Computed values

Calculations on cubic Cu2YMg (Fm-3m) with GGA-PBEsol yield a density of states within about 0.4 eV of the Fermi energy of 0.647 states/eV per atom. With SOGGA, we obtain for Ca replacing Sr (Ca(Sr)) (site 2 of 2) in trigonal CoFe2Sr3O9 (P-3m1) (1 in 9) (remark: doubtful: it includes the strain energy of another functional's geometry) a ΔE_sub of 0.22 eV. With sX-LDA, we obtain for sphalerite (ZnS) a calculated largest gap near EF of 2.990 eV and a calculated energy gap between occupied and unoccupied states of 2.990 eV. Experimentally, ZnS (F-43m) has a band gap of 3.6 eV (sphalerite). With PET-OMat-S (machine-learned potential), we obtain for hexagonal Co3Mn (11-20) (P-6m2) (7.3 Å film) a γ_surf of 2.63 J m-2. Calculations on Sc replacing Cu (Sc(Cu)) in cubic CuBC4N4 (P-43m) (1 in 4) with r²SCAN yield a cell parameter a of 5.449 Å, an average distance from the dopant site to its 4 nearest neighbors of 2.125 Å and a ΔV_atom/V_atom of 3.596 %. With WC, we obtain for orthorhombic In6Au3Ba3SiGe2 (Fmm2) a density of states within about 0.4 eV of the Fermi energy of 0.356 states/eV per atom. With HSEsol, we obtain for tetragonal Nb4TaCN4 (110) (I4mm) (4.4 Å film) a density of states within about 0.2 eV of the Fermi energy of 0.336 states/eV per atom. With r²SCAN, we obtain for a neutral Al vacancy (site 3 of 3) in RuCo2Ni3Al6 (I4mm) (24-atom cell, from the pure elements) an E_f of 3.39 eV. With MACE-MPA-0 (machine-learned potential), we obtain for monoclinic Bi2Sb2As3P (Cm) a mean atomic volume of 27.8 Å^3/atom. With rev-vdW-DF2, we obtain for a 2D sheet of trigonal HfLi2Br6 (P-31m) (1 layer) an E_vac − E_VBM of 7.38 eV. Calculations on NbMoWCrN2 (P4mm) with r²SCAN yield a magnetic moment of 0.33 μB/atom. With SevenNet-l3i5+D3(BJ) (machine-learned potential), we obtain for tetragonal TaLaO4 (101) (I4_1/a) (9.7 Å film) a γ_surf of 1.10 J m-2. With GGA-PBEsol, we obtain for triclinic Ga7AlIn4P6As6 (P1) a harmonic mean of the directional hole effective masses of 0.128 m0 and a mixing energy relative to In2Ga4P3As3 and In2Al4P3As3 in the P1 structure of 2.334 meV atom⁻¹. With r2SCAN+SOC, we obtain for orthorhombic Cd2GeAs4 (Pnma) a calculated largest gap near EF of 0.384 eV and a calculated energy gap between occupied and unoccupied states of 0.384 eV. With DFT-LDA, we obtain for a neutral Li interstitial in GeS2O8 (C2/m) (33-atom cell, from the pure elements) (remark: doubtful: it includes the strain energy of another functional's geometry) an E_f of -2.78 eV. Calculations on a neutral S vacancy (V(S)) in a sheet of GeS (32-atom cell, Ge-rich) with optPBE-vdW (remark: doubtful: it includes the strain energy of another functional's geometry) yield an E_f of 1.68 eV. Calculations on Hf3TiC2N2 (P4/mmm) with PBEsol+DMFT yield a long-time d-shell moment in the paramagnet (maximum over sites) of 0.130 μB and a largest instantaneous d-shell magnetic moment of 1.499 μB. Calculations on Y4SeS2 (R-3m) with HSE yield a density of states within about 0.4 eV of the Fermi energy of 0.428 states/eV per atom. Calculations on Sr replacing Ca (Sr(Ca)) in brownmillerite-type Al2Ca2O5 (1 in 8) with DD-r2SCANH yield a calculated largest gap near EF of 6.841 eV and a calculated energy gap between occupied and unoccupied states of 6.841 eV. With DFT-LDA, we obtain for RbLiSnF6 (P312) a calculated largest gap near EF of 5.534 eV and a calculated energy gap between occupied and unoccupied states of 5.534 eV. Calculations on P replacing O (P(O)) (site 2 of 2) in behoite (BeH2O2) (1 in 16) with PBEsol+D3(BJ) (remark: doubtful: the result may have an error that comes from the set-up or the analysis) yield a largest single-site spin moment (m_max) of 0.301 μB. Calculations on Sb replacing Pb (Sb(Pb)) in monoclinic Sn2CdPbTe4 (P2/m) (1 in 4) with HSE yield a calculated energy gap between occupied and unoccupied states of 0.000 eV. With PET-MAD-S 1.6 (machine-learned potential), we obtain for tetragonal MgRb2Cl2Br2 (I4/mmm) a bulk modulus B of 21 GPa. With WC, we obtain for alpha-Rb2Te (Pnma) (remark: doubtful: it includes the strain energy of another functional's geometry) a formation energy of -1.12 eV/atom.